DFT results

Q: What does r2SCAN+rVV10 give for La4YON4 in C2/m, no. 12?
A: The ρ is 6.87 g/cm^3, the energy above the lowest-energy combination of other phases is 20 meV/atom, the cohesive energy is 6.35 eV atom⁻¹ and the DOS at the Fermi level is 0.18 per eV per atom.

Q: What does r2SCAN meta-GGA give for a ScSnSbO6(110) slab in P4_2nm, no. 102?
A: The ionization potential is 7.61 eV.

Q: What does r2SCAN+rVV10 give for BaAu2GeSe4 in I222, no. 23?
A: The ρ is 6.94 g/cm^3, the energy above the lowest-energy combination of other phases is 12 meV/atom and the cohesive energy is 3.86 eV atom⁻¹.

Q: What does r2SCAN meta-GGA give for PbHg6Al8Te20 (lead mercury aluminum telluride) in I-4, no. 82?
A: The shear modulus of elasticity is 16 GPa and the elastic modulus is 41 GPa.